DFT results

[r2SCAN+rVV10] Mg5Al2Te8 (space group I-4m2), (111) surface (remark: perhaps lowered by a distortion): surface energy = 0.51 J/m2
[r2SCAN+rVV10] TiCoGa5(100) surface (space group P4/mmm), spin-restricted: surface energy = 1.38 J/m2
[r²SCAN] TiMo2Au(101) surface (space group P42/mmc): surface energy = 2.46 J/m2
[r2SCAN+rVV10] Mg2Cd3TeSe4(101) surface (space group I-4m2): surface energy = 0.57 J/m2